Computed values

Crystal	Symmetry	Case	Functional	Remark	Result
hydroxylated monoclinic HfO2(-111), with 2.3 terminal OH and 2.3 bridging OH per nm²	-	surface Hf atom (bonded to 6 O, and to O of the adsorbate; 1.8 Å below the adsorbate-free surface's top heavy atom; one of 2 alike) beside reacted 2,2,6,6-tetramethyl-3,5-heptanedione (enol) (split into C11H19O2 (on Hf) and H (on O)), coverage 0.57 per nm²	HSE06 ΔSCF on r2SCAN+rVV10 geometries	its lab check passed, but had no case like this; other products may be lower; less sure for a transition metal in a compound	hafnium 4f7/2 core-electron binding energy shift (ΔCEBE) from the same level in the substrate 0.14 eV
gas-phase ligand substitution of Si(OCH3)4 with SiH3N(CH3)2, giving Si(N(CH3)2)(OCH3)3 and releasing SiH3OCH3	-	-	ωB97X-D3(BJ)	-	d(Si-O) for the reacting bond of reactant 1 1.63 Å; Si-O Mayer BO (reacting bond, reactant 1) 1.21; Hirshfeld charge of Si in the first reactant 0.55 e; d(Si–N) of the reacting bond in the second reactant 1.72 Å; second-reactant Mayer bond order for the Si–N bond that undergoes reaction 1.11; Si Hirshfeld charge (reactant 2) 0.34 e
reaction Ir(hfac)(CO)2(g) + 1/2 SiH(CH3)3(g) → Ir(s) + 1/2 Si(CH3)3(OC(CF3)(CHC(CF3)(O)))(g) + 1/2 Hhfac(g) + 2 CO(g)	-	Hhfac: hexafluoroacetylacetone (enol), hfac: hexafluoroacetylacetonate	rev-vdW-DF2	this method missed its lab check, putting depositions too far uphill	reaction energy without zero-point or thermal corrections 0.82 eV; ΔrG at 200 °C, pi = 1 bar for every gas -0.38 eV; ΔrG at 300 °C, pi = 1 bar for every gas -0.61 eV; ΔrG at 400 °C, pi = 1 bar for every gas -0.84 eV
CoAl	Pm-3m	He migration by the interstitial mechanism, at the highest saddle for diffusion in three dimensions, He next to 1 Al and 1 Co	DFT-r2SCAN	run without spin, though r2SCAN would give the crystal moments; rough, from a coarse k-mesh	V_rel 9.6 Å^3
HF-covered hexagonal La2O3(0001) (5.8 HF per nm², starting from the bare surface)	-	1.20 nm² cell	RPBE//r2SCAN+rVV10	a rebuilt layer, which a real surface needn't reach	vacuum level shift relative to the unmodified surface, referenced to the electrostatic potential deep in the slab -1.36 eV
amorphous oxide with a metal composition of In:Ga:Zn = 4:1:1	-	O atom (bonded to 3 In and 1 Zn; 2.87 Å from the defect) at an O vacancy holding one H (charge +1; as H on metal; the missing O was bonded to 4 In; nearest metals In at 2.1 Å, In at 2.2 Å, In at 2.3 Å, In at 2.8 Å and In at 3.8 Å)	DFT-r2SCAN	such values missed their lab check; a learned potential made the glass	nuclear quadrupole coupling constant C_Q of ¹⁷O 2.88 MHz; electric-field-gradient (EFG) asymmetry η 0.40
Si(OH)3-OAs(OH)2 + H2F3⁻ reaction in water (Si–O cleavage, cluster model of arsenic-doped oxide)	-	3 further explicit waters, etchant at 1 mol/L, associative path	ωB97M-V/C-PCM//B3LYP-D4	this method missed its lab check; the change with temperature is unreliable	base-10 logarithm of the per-bond Eyring rate in s⁻¹ at 80 °C and an etchant concentration of 1 mol L⁻¹ 3.7
adsorbed MoF6 on tetragonal MoSi2(112) (Si termination, 6.5 Cl/nm² preadsorbed)	-	1.24 nm² cell	rev-vdW-DF2	the surface itself rearranges; the layer rearranges into a higher form than its reference, and a lower one may exist; may include a further rebuilding of the surface	shortest adsorbate-to-substrate F–Si bond distance 1.71 Å; longest Mo-F bond length in the adsorbate 2.23 Å
[GeF(OH)2]- in aqueous media	-	trigonal pyramidal, singlet	B3LYP-D4/C-PCM with no outer waters	-	r(O–H) for the most positive H 0.970 Å; vibrational zero-point energy 69.7 kJ mol⁻¹; Ge coordination number 3
Ru2Al3	I4/mmm	suspended (110)-oriented film, 0.22 nm in thickness,, 1 atomic layer	DFT-r2SCAN	not checked against measurements; magnetic here, unlike the bulk, perhaps spuriously	formation energy per atom relative to the parent bulk crystal at 0 K 1.670 eV/atom; excess energy normalized by the nominal surface area at 0 K 2.15 J/m²
Al(CH3O)I* splitting into AlI* and CH3O* on the (110) facet of D0₂₃-ZrAl3, Al-terminated	-	-	RPBE//rev-vdW-DF2	this method puts whole depositions too far uphill	reaction energy relative to isolated adsorbed species, without coadsorbate interactions 0.26 eV
indium zinc oxide (amorphous, 1 In per 3 Zn)	-	O atom (bonded to 2 In and 3 Zn; to 2 In and 2 Zn without the defect; 2.76 Å from the defect) at an O vacancy holding one H (charge -1; as H on metal; the missing O was bonded to 1 In and 3 Zn; nearest metals Zn at 1.3 Å, In at 2.0 Å, Zn at 2.1 Å, Zn at 2.3 Å and Zn at 3.1 Å)	LAK on r2SCAN geometries	such values missed their lab check; a learned potential made the glass; it may ionize in a larger cell; metals trap two of the electrons, and in HSE06 such forms are almost never as stable as charge +1	nuclear quadrupole coupling constant C_Q of ¹⁷O -2.01 MHz
theta-Al2O3	-	N replacing O, on the O site with 3 Al neighbours at a mean 1.83 Å, net spin 0 μB at charge +3 and 1 μB at charge +2	DFT-r2SCAN	it has rearranged away from the named sites; the same atoms are lower as another defect; one charge would lose its carrier to a band; from an extrapolated curve; such values missed their lab check	lattice relaxation energy in charge state +3, starting from the relaxed structure of charge state +2 1.58 eV
normal spinel MgAl2O4	-	Ag replacing Mg, with the pure elements as reservoirs	r2SCAN with HSE06 band edges	not checked against measurements	defect formation energy E^f for a mid-gap Fermi level 6.86 eV; equilibrium charge state for a mid-gap Fermi level -1 e
silicon dangling-bond site (two N and one O back-bonds) occupied by Sb, near the interface of a Si2N2O layer on Si(001)	-	3.4 Å into the amorphous Si2N2O from interface 2	DFT-r2SCAN	one site in one model; shallow levels aren't counted	Fermi-level-independent charge state within the band gap of Si 0.00 e
F transfer to the surface (WO2F2* → WO2F* + F*) on the Si-terminated (112) slab of tetragonal WSi2 with a preadsorbed O layer of 4.8 atoms nm⁻²	-	1.24 nm² cell	RPBE//rev-vdW-DF2	the surface itself rearranges; the barrier may be too high, as the path starts above the reactants' lowest state; the saddle has no imaginary mode on a rigid slab	forward activation barrier from the adsorbed reactant 0.55 eV; activation barrier for the back reaction starting from separately adsorbed products 0.96 eV
otherwise H-covered Ge(001)-2×1	-	reaction SiH2Cl2(g) → SiH2Cl* + Cl* (dissociative adsorption; SiH2Cl goes to the Ge atom and Cl to the B atom) at the two atoms of one dimer (bare Ge and bare B), 2.56 nm² cell	r2SCAN+rVV10	this method missed its lab check on barriers; its electronic state is in doubt	reverse barrier 1.27 eV
clean (10-10) surface of GaN	-	C atom (bonded to 3 H and O) of intact adsorbed MeOH, coverage 1.01 per nm²	HSE06 ΔSCF on r2SCAN+rVV10 geometries	its lab check passed, but had no case like this; at best metastable, as a reacted form is lower	C 1s core-level binding energy (CLBE, from the surface's pre-adsorption vacuum level, aligned to one measured peak) 292.22 eV
Al dangling bond (backed by three N) with added NH2 near the interface of Si3N4 on the polar faces of Al0.25Ga0.75N	-	0.7 Å into the Al0.25Ga0.75N from interface 1, the metal face, (0001), of Al0.25Ga0.75N against Si3N4	DFT-HSE06	one site in one model; shallow levels aren't counted; a lower structure may be missing; its depth differs with its charge	charge state with the lowest formation energy at every Fermi level in the Al0.25Ga0.75N gap 0.00 e
reaction Sc(Me-amd)(Cp)* → Sc(Me-amd)* + (Cp)* on Sc/Si-terminated ScSi(010) (axes c < a < b)	-	Me-amd: N,N'-dimethylacetamidinate	rev-vdW-DF2	-	Sc-C bond length in the transition state (breaking bond) 3.18 Å; magnitude of the TS imaginary frequency with the slab atoms held fixed 69 cm⁻¹; net Bader charge of the adsorbate at the transition state -1.10 e; ΔZPE‡ (forward) -0.07 eV
interstitial B at the coincidence interface of tetragonal MoSi2(110) with bcc Ta(110)	-	most stable site, one solute atom per 1.06 nm², matched at 3:7 surface cells, rotated by 24.7°, Ta strained by 1.4% and -3.1%	DFT-r2SCAN	an idealized interface, with no sites tried inside the Ta	r_min(B–Si) measured from the solute 1.96 Å; r_min(B–Ta) measured from the solute 2.26 Å; r_min(B–Mo) measured from the solute 2.51 Å; atoms-in-molecules (AIM) charge of the B solute atom -2.12 e; volume of the Voronoi polyhedron around the B solute 9.9 Å^3
bixbyite In2O3	Ia-3	F on O's site next to Ga on In's site, in its lowest form at each charge	DFT-r2SCAN	not checked against measurements	Ω_rel for q = +1 with EF at the valence-band maximum -6.2 Å^3; relaxation volume of the defect with charge +1, electron chemical potential at the CBM -0.8 Å^3; minimum dE_f/dε over defect orientations for biaxial tensile strain in the (001) plane, q = +1, EF at the VBM 55 meV/%; maximum dE_f/dε over defect orientations for biaxial tensile strain in the (001) plane, q = +1, EF at the VBM 73 meV/%; strain sensitivity of the defect formation energy under [110] uniaxial tensile stress, signed minimum over orientations (q = +1, Fermi level at VBM) 14 meV/%; max ∂E_form/∂ε for [110] uniaxial stress, tension positive, maximum taken over orientations, charge state q = +1, εF = VBM 32 meV/%
Si-O scission by HF(aq) + H3O⁺(aq) in SiF3-OGa(OH)2(H2O) (Ga silicate cluster)	-	3 further explicit waters, etchant at 1 mol/L, its parts already together, associative path	r2SCAN-D4/SMD//B3LYP-D4	this method missed its lab check; the change with temperature is unreliable; the metal has fewer neighbors than in many solids, so may react far more easily than its film; the metal may hold too few waters; forms with a further bridge, which can be much lower, were left out	log10(k_Eyring/s⁻¹) per bond at 80 °C with 1 mol/L pre-associated etchant 6.6
hexacarbonyl(tert-butylacetylene)dicobalt adsorbed on pristine Al(111)	-	coverage 0.91 per nm², intact	r2SCAN+rVV10	at best metastable, as a reacted form is lower in r2SCAN+rVV10	shortest nonbonded H···Al distance between adsorbate H and surface Al 2.77 Å; largest change in d(Co–Co) from the free to the adsorbed molecule 0.013 Å